Simulation summary

## cubic KLi2Sb [Fm-3m]
PBEsol results
K0: 27 GPa

## cubic perovskite SrFeO3 [Pm-3m]
r²SCAN results
V/N: 11.2 A^3/atom